formula & symmetry & theory & cell volume per atom [Å³/atom] \\
\hline
Bi2Sb2Te2S & R-3m, #166 & r²SCAN+D4 & 33 \\